| crystal | system | theory | Bader charge of the reacting Ti atom at the transition state [e] | Bader charge of the reacting N atom at the transition state [e] | Bader charge of the reacting C atom at the transition state [e] | Bader charge of the reacting H atom at the transition state [e] |
|---|---|---|---|---|---|---|
| bare TiN(100) | reaction Zr(NMe2)4 → C8H23N4Zr* + H* (by C-H scission, with the H going to the surface's N; Zr(NMe2)4 = tetrakis(dimethylamido)zirconium), 1.16 nm² cell | r2SCAN+rVV10 | 1.83 | -1.72 | -0.08 | 0.36 |